Computed values

orthorhombic Zr₂SSe₃ [Pmn2₁, No. 31] by rev-vdW-DF2 → V/N 25.1 A^3/atom
tetragonal ScTaGa [P4/nmm, No. 129] by PBEsol+SOC → V/N 18.9 A^3/atom